First-principles data

At the rev-vdW-DF2 level, an ordered monolayer of the carboxylic acid C13H26O2 (R-COOH → RCOO* + H*, R = dodecyl, H* on a surface anion) on bare β-Ga2O3(010) (1.46 molecules per nm², 1 per cell) (remark: not checked against measurements; the uncoated surface has a lower, rebuilt form) shows a reaction energy per molecule (from the uncoated surface and the gas, negative if favourable) of -4.02 eV and a reaction energy per area (from the uncoated surface and the gas, negative if favourable) of -5.9 eV/nm².
At the BEEF-vdW on rev-vdW-DF2 geometries level, an ordered monolayer of the phosphonic acid C11H26NO3P (R-PO(OH)2 → RPO3H* + H*, R = 11-aminoundecyl, H* on a surface anion) on uncoated rutile-phase TiO2(110) (2.61 × 10¹⁴ molecules/cm², 1 per cell) (remark: not checked against measurements; sensitive to the slab's thickness) shows a reaction energy per molecule (from the uncoated surface and the gas, negative if favourable) of -2.71 eV.
According to r2SCAN+rVV10 on rev-vdW-DF2 geometries, an ordered monolayer of the phosphonic acid C11H23O3P (R-PO(OH)2 → RPO3H* + ½ H2, R = undec-10-enyl) on bare (111)-oriented iridium surface (5.24 × 10¹⁴ molecules/cm², 1 per cell) (remark: not checked against measurements; a thicker slab probably binds a little more strongly) has a reaction energy per molecule (from the uncoated surface and the gas, negative if favourable) of -2.28 eV.
At the r2SCAN+rVV10 on rev-vdW-DF2 geometries level, an ordered monolayer of the carboxylic acid C19H38O2 (R-COOH → RCOO* + H*, R = octadecyl, H* on a surface anion) on bare AlN(10-10) (3.24 molecules per nm², 1 per cell) (remark: not checked against measurements) shows a reaction energy per molecule (from the uncoated surface and the gas, negative if favourable) of -6.17 eV.
According to BEEF-vdW on rev-vdW-DF2 geometries, an ordered monolayer of the alcohol C12H26O (R-OH → RO* + ½ H2, R = dodecyl) on bare Rh(111) (5.36 molecules per nm², 1 per cell) (remark: not checked against measurements) has a reaction energy per molecule (from the uncoated surface and the gas, negative if favourable) of -0.72 eV and a work function of the uncoated surface of 5.36 eV.
At the optB88-vdW on rev-vdW-DF2 geometries level, an ordered monolayer of the alcohol C10H5F17O (R-OH → RO* + ½ H2, R = 1H,1H,2H,2H-perfluorodecyl) on bare Ta(110) (3.26 molecules per nm², 1 per cell) (remark: not checked against measurements) shows a reaction energy per molecule (from the uncoated surface and the gas, negative if favourable) of -3.45 eV.
According to rev-vdW-DF2, an ordered monolayer of the carboxylic acid C12H25NO2 (R-COOH → RCOO* + H*, R = 11-aminoundecyl, H* on a surface anion) on bare (10-10) surface of GaN (4.06 × 10¹⁴ molecules/cm², 2 per cell) (remark: not checked against measurements) has a reaction energy per molecule (from the uncoated surface and the gas, negative if favourable) of -3.98 eV and a reaction energy per area (from the uncoated surface and the gas, negative if favourable) of -16.1 eV/nm².
At the BEEF-vdW on rev-vdW-DF2 geometries level, an ordered monolayer of the thiol C12H26S (R-SH → RS* + ½ H2, R = dodecyl) on bare Re(0001) (5.08 molecules per nm², 1 per cell) (remark: not checked against measurements) shows a reaction energy per molecule (from the uncoated surface and the gas, negative if favourable) of -2.23 eV and a work function of the uncoated surface of 5.23 eV.
At the BEEF-vdW on rev-vdW-DF2 geometries level, an ordered monolayer of the amine C8H19N (R-NH2 → RNH2*, R = octyl) on bare (111)-oriented nickel surface (4.81 × 10¹⁴ molecules/cm², 1 per cell) (remark: not checked against measurements) shows a reaction energy per molecule (from the uncoated surface and the gas, negative if favourable) of -0.95 eV and a work function of the uncoated surface of 5.27 eV.
According to r2SCAN+rVV10 on rev-vdW-DF2 geometries, an ordered monolayer of the thiol C6HF5S (R-SH → RS* + H*, R = pentafluorophenyl, H* on a surface anion) on bare rutile SnO2(110) (2.33 molecules per nm², 1 per cell) (remark: not checked against measurements; sensitive to the slab's thickness) has a reaction energy per molecule (from the uncoated surface and the gas, negative if favourable) of -2.56 eV.
According to rev-vdW-DF2, an ordered monolayer of the thiol C6H6S (R-SH → RS* + ½ H2, R = phenyl) on bare (0001)-oriented ruthenium surface (3.17 × 10¹⁴ molecules/cm², 1 per cell) (remark: not checked against measurements; a ring has leant over, and binds through its carbons) has a reaction energy per molecule (from the uncoated surface and the gas, negative if favourable) of -2.75 eV and a reaction energy per area (from the uncoated surface and the gas, negative if favourable) of -8.7 eV/nm².
At the BEEF-vdW on rev-vdW-DF2 geometries level, an ordered monolayer of the carboxylic acid C9H18O2 (R-COOH → RCOO* + ½ H2, R = octyl) on bare (100) surface of ZrN (4.77 × 10¹⁴ molecules/cm², 1 per cell) (remark: not checked against measurements) shows a reaction energy per molecule (from the uncoated surface and the gas, negative if favourable) of -3.26 eV and a work function of the uncoated surface of 2.71 eV.
According to BEEF-vdW on rev-vdW-DF2 geometries, an ordered monolayer of the silanetriol C8H20O3Si (O-H* + R-Si(OH)3 → O-Si(OH)2R* + H2O, R = octyl) on hydroxylated monoclinic HfO2(-111) with terminal and bridging OH densities of 2.3 and 2.3 nm⁻² respectively (2.29 × 10¹⁴ molecules/cm², 1 per cell) (remark: not checked against measurements; the silanes aren't cross-linked; protons moved, so the layer isn't quite the equation's product; includes a rearrangement of the surface) has a reaction energy per molecule (from the uncoated surface and the gas, negative if favourable) of -1.65 eV.
According to r2SCAN+rVV10 on rev-vdW-DF2 geometries, an ordered monolayer of the carboxylic acid C12H24O2 (R-COOH → RCOO* + ½ H2, R = undecyl) on bare (110) surface of RuAl (3.19 × 10¹⁴ molecules/cm², 2 per cell) (remark: not checked against measurements; r2SCAN+rVV10's magnetism here may be an artefact) has a reaction energy per molecule (from the uncoated surface and the gas, negative if favourable) of -2.17 eV and a work function of the uncoated surface of 4.81 eV.
At the rev-vdW-DF2 level, an ordered monolayer of the carboxylic acid C8H8O2 (R-COOH → RCOO* + ½ H2, R = benzyl) on bare (111)-oriented copper surface (5.21 × 10¹⁴ molecules/cm², 2 per cell) (remark: not checked against measurements) shows a reaction energy per molecule (from the uncoated surface and the gas, negative if favourable) of -0.66 eV, a reaction energy per area (from the uncoated surface and the gas, negative if favourable) of -3.4 eV/nm² and a work function of the uncoated surface of 5.08 eV.
According to rev-vdW-DF2, an ordered monolayer of the sulfonic acid C4H10O3S (R-SO3H → RSO3* + ½ H2, R = butyl) on bare (111)-oriented gold surface (4.58 × 10¹⁴ molecules/cm², 1 per cell) (remark: not checked against measurements; without the herringbone reconstruction) has a reaction energy per molecule (from the uncoated surface and the gas, negative if favourable) of -0.39 eV, a reaction energy per area (from the uncoated surface and the gas, negative if favourable) of -1.8 eV/nm² and a work function of the uncoated surface of 5.44 eV.
At the rev-vdW-DF2 level, an ordered monolayer of the thiol C12H23F3S (R-SH → RS* + H*, R = 12,12,12-trifluorododecyl, H* on a surface anion) on bare monoclinic ZrO2(-111) (4.51 molecules per nm², 2 per cell) (remark: not checked against measurements; protons moved, so the layer isn't quite the equation's product) shows a reaction energy per molecule (from the uncoated surface and the gas, negative if favourable) of -1.79 eV and a reaction energy per area (from the uncoated surface and the gas, negative if favourable) of -8.1 eV/nm².
At the optB88-vdW on rev-vdW-DF2 geometries level, an ordered monolayer of the amine C8H19N (R-NH2 → RNH2*, R = octyl) on bare MgO(100) (4.55 molecules per nm², 2 per cell) (remark: not checked against measurements) shows a reaction energy per molecule (from the uncoated surface and the gas, negative if favourable) of -1.56 eV.
At the BEEF-vdW on rev-vdW-DF2 geometries level, an ordered monolayer of the phosphonic acid C18H39O3P (R-PO(OH)2 → RPO3H* + ½ H2, R = octadecyl) on bare Pt(111) (4.28 molecules per nm², 2 per cell) (remark: not checked against measurements) shows a reaction energy per molecule (from the uncoated surface and the gas, negative if favourable) of -1.45 eV and a work function of the uncoated surface of 5.92 eV.
According to optB88-vdW on rev-vdW-DF2 geometries, an ordered monolayer of the carboxylic acid C7H6O2 (R-COOH → RCOO* + H*, R = phenyl, H* on a surface anion) on adsorbate-free α-Al2O3(1-102) (4.11 × 10¹⁴ molecules/cm², 2 per cell) (remark: not checked against measurements) has a reaction energy per molecule (from the uncoated surface and the gas, negative if favourable) of -3.55 eV.
According to BEEF-vdW on rev-vdW-DF2 geometries, an ordered monolayer of the thiol C11H24S (R-SH → RS* + H*, R = undecyl, H* on a surface anion) on bare wurtzite ZnO(10-10) (4.47 molecules per nm², 3 per cell) (remark: not checked against measurements) has a reaction energy per molecule (from the uncoated surface and the gas, negative if favourable) of -2.20 eV.
At the rev-vdW-DF2 level, an ordered monolayer of the phosphonic acid C11H25O3P (R-PO(OH)2 → RPO3H* + ½ H2, R = undecyl) on bare (110) surface of NiAl (3.46 × 10¹⁴ molecules/cm², 2 per cell) (remark: not checked against measurements) shows a reaction energy per molecule (from the uncoated surface and the gas, negative if favourable) of -3.08 eV, a reaction energy per area (from the uncoated surface and the gas, negative if favourable) of -10.7 eV/nm² and a work function of the uncoated surface of 4.92 eV.
According to optB88-vdW on rev-vdW-DF2 geometries, an ordered monolayer of the alkyne C10H18 (R-C≡CH → RCC* + ½ H2, R = octyl) on bare (111)-oriented silver surface (3.97 × 10¹⁴ molecules/cm², 2 per cell) (remark: not checked against measurements) has a reaction energy per molecule (from the uncoated surface and the gas, negative if favourable) of -0.89 eV.
At the r2SCAN+rVV10 on rev-vdW-DF2 geometries level, an ordered monolayer of the carboxylic acid C8H8O2 (R-COOH → RCOO* + ½ H2, R = benzyl) on bare (0001)-oriented cobalt surface (4.76 × 10¹⁴ molecules/cm², 2 per cell) (remark: not checked against measurements) shows a reaction energy per molecule (from the uncoated surface and the gas, negative if favourable) of -1.51 eV and a work function of the uncoated surface of 5.10 eV.
According to BEEF-vdW on rev-vdW-DF2 geometries, an ordered monolayer of the phosphonic acid C6H7O3P (R-PO(OH)2 → RPO3H* + H*, R = phenyl, H* on a surface anion) on bare tetragonal SrTiO3(001), TiO2-ended (2.2 × 10¹⁴ molecules/cm², 2 per cell) (remark: not checked against measurements) has a reaction energy per molecule (from the uncoated surface and the gas, negative if favourable) of -2.87 eV.
At the rev-vdW-DF2 level, an ordered monolayer of the carboxylic acid C13H26O2 (R-COOH → RCOO* + H*, R = dodecyl, H* on a surface anion) on bare hex-La2O3(0001) (3.74 × 10¹⁴ molecules/cm², 2 per cell) (remark: not checked against measurements; includes a rearrangement of the surface) shows a reaction energy per molecule (from the uncoated surface and the gas, negative if favourable) of -2.84 eV and a reaction energy per area (from the uncoated surface and the gas, negative if favourable) of -10.6 eV/nm².
According to BEEF-vdW on rev-vdW-DF2 geometries, an ordered monolayer of the phosphonic acid C6H7O3P (R-PO(OH)2 → RPO3H* + ½ H2, R = phenyl) on bare Mo2N(001) in its β phase (3.69 × 10¹⁴ molecules/cm², 2 per cell) (remark: not checked against measurements; r2SCAN+rVV10's magnetism here may be an artefact; the uncoated surface has a lower, rebuilt form; protons moved, so the layer isn't quite the equation's product) has a reaction energy per molecule (from the uncoated surface and the gas, negative if favourable) of -3.04 eV.